Calculated properties

| Compound | Space group | Case | Functional | Remark | Mean electron mass [electron masses] |
|---|---|---|---|---|---|
| SrNiO3 | P63mc, hexagonal | - | r2SCAN+rVV10 | - | 1.42 |
| Be2HgZnS4 | Cm | - | r2SCAN+D4 | - | 0.24 |
| NaZnHgGaO4 | I-4, tetragonal | - | TASK | - | 0.28 |
| RbLuO2 | P63/mmc, hexagonal | - | r²SCAN | doubtful: two programs disagree under PBEsol | 0.58 |
| KGeF2Cl | P21/m, monoclinic | - | r²SCAN | doubtful | 2.56 |
| KRbAsOF5 | Imm2, orthorhombic | - | LDA | - | 0.91 |
| Cs2Bi2O5 | P1, triclinic | - | mTASK | - | 1.49 |
| Mn3PtS8 | R-3m, rhombohedral | free-standing 2D crystal, layer count 2 | r²SCAN | - | 0.54 |
| SnZnS2 | P63mc | - | rVV10 | - | 0.33 |
| Sn2PtSe6 | R-3, rhombohedral | free-standing 2D crystal, 1-layer slab | LDA | - | 0.58 |
| Co3RhAs4S4 | R3, rhombohedral | - | r²SCAN | - | 3.11 |
| Sb2S3 | P-1 | - | LDA | - | 0.55 |
| W2SO5 | P4mm | - | GGA-PBEsol | doubtful | 0.27 |
| In3Al2As4Sb | Imm2 | - | r2SCAN+SOC | - | 0.06 |
| CdInSbSe | R3m, rhombohedral | - | LAK | - | 0.06 |
| Ba2PdTe | Imma, orthorhombic | - | r²SCAN | - | 0.55 |
| Sb2STe2 | R-3m, rhombohedral | free-standing 2D crystal, layer count 2 | LDA | - | 0.08 |
| ordered InSe0.5S0.5 | Imm2, orthorhombic | free-standing 2D crystal, 1-layer slab | HISS | - | 0.22 |
| GaAl3AsPSb2 | Cm | - | WC | - | 0.12 |
| Ba4SbTe2Br | I4/mmm, tetragonal | - | r²SCAN | doubtful | 0.38 |
| ordered CdSe0.25Te0.75 | Amm2, orthorhombic | - | GGA-PBEsol | - | 0.04 |
| cubic LaAlO3 | Pm-3m, cubic | - | GGA-PBEsol | - | 0.54 |
| TlAu3O6 | C2/m, monoclinic | - | MS-B86bl | - | 1.60 |
| TeAsI | P21/m, monoclinic | - | LDA | - | 0.21 |